DFT results

Calculations on HfZrCoNi in Amm2, #38 with optB86b-vdW (remark: doubtful: it includes the strain energy of another functional's geometry) yield an E_form of -0.5 eV/atom.
Calculations on AgLaPdPtAl2 in P2/c, #13 ((2,2) superlattice) with optB88-vdW (remark: doubtful: it includes the strain energy of another functional's geometry) yield an E_form of -0.8 eV/atom.
With r2SCAN meta-GGA, we obtain for La2PdPtGa2N2 in P21/m (2 + 2 superlattice) a calculated E_g of 0.0 eV.
With HSE12, we obtain for a free-standing 2D crystal of GaTeSiAs (two monolayers stacked with a 180° twist, tellurium above arsenic) (remark: doubtful) an ionisation energy of 6.0 eV.
With GW (G₀W₀@HSE06), we obtain for ordered Sc0.5In0.5N in P-421m, #113 ((2,2) superlattice) an onset energy of strong light absorption (abs. coeff. 10/μm) of 3.728 eV, a reflectivity R(λ = 589 nm) of 17.22 %, a RI at 589 nm of 2.418, a 589 nm extinction coefficient of 0.000, a RI at 193 nm of 2.783 and a 193 nm extinction coefficient of 1.655.
Calculations on ordered Hg0.75Zn0.25Se0.25S0.25Te0.5 in P3m1, #156 ((2,2) superlattice) with r2SCAN meta-GGA yield an E_form of -0.3 eV/atom.
Calculations on Ba2Sr2Hg3Ga in Pmm2, #25 ((1,1) superlattice) with rMS-RPBEl (remark: doubtful: it includes the strain energy of another functional's geometry) yield an E_form of -0.5 eV/atom.
With SevenNet-0 (machine-learned potential), we obtain for ordered Zr0.5Ti0.5PtSi2 in C2/m, #12 ((2,2) superlattice) (remark: doubtful: it relaxed to a cell whose proportions differ from the given one's by over 8%) an E_form of -0.7 eV/atom.